hybrid DFT (HSE06) predicts that CsKNa₂Mg₄Bi₄ (I4mm) has a theoretical bandgap of 0.67 eV. PBEsol+D3 gives Sr₂HgGe (P4/mmm) (P4/mmm ordered phase, 33% dissimilar pairs) (remark: doubtful: it includes the strain energy of another functional's geometry) an energy relative to the Fm3̄m ordering of 90.42 meV/atom. HLE17 gives ScPtAgAl (F4̄3m) (at the lattice parameters of ScPtCuAl) a mean density of states in a window of roughly ±0.2 eV centred on EF of 0.543 states/eV per atom and a ⟨vF⟩ of 4.934 10⁵ m/s. MACE-MPA-0 (machine-learned potential) gives C15 ZrNi₂ a ΔHf of -0.41 eV/atom.